Simulation summary

Within B3LYP-D4/C-PCM, the second intermediate in the aqueous cleavage of the Sn-O bond of Sn(OH)3-OIn(OH)2(H2O) (a cluster model of an oxide of In, Ga, Zn or Sn, such as IGZO or ITO) by H3PO4 (3 further explicit waters, etchant at 1 mol/L, a path on which the metal first binds the new group; at this point: with the bond whole and a new group other than water on the metal) is found to have a tin–oxygen separation along the bond to the leaving group of 2.412 angstrom.

the gas-phase protolysis SnCl4 + CH3CH2OH → Sn(CH3CH2O)Cl3 + HCl was studied in ωB97X-D3(BJ), where its interatomic distance R(Sn-O) of the newly created bond in the first product equals 1.92 angstrom, its Sn-O Mayer BO (bond formed, product 1) equals 0.96, its net atomic charge of Sn in the first product by Hirshfeld partitioning equals 0.62 e, its length of the new hydrogen–chlorine bond in the second reaction product equals 1.28 angstrom and its H–Cl Mayer bond order in the second product (new bond) equals 0.99.